First-principles data

- TaWMo (space group Fmm2): PBEsol formation energy from the elements -0.08 eV atom⁻¹
- Hf2Zr3TiFeSe2 (space group Cm): PET-OMat-S (machine-learned potential) formation energy from the elements -0.58 eV atom⁻¹